Computed values

RbNa2Au3BiSb (space group R3m) by LDA => ΔH_mix relative to RbNa2Au3Bi2 (R-3m) and RbNa2Au3Sb2 (R-3m) 1.544 meV/atom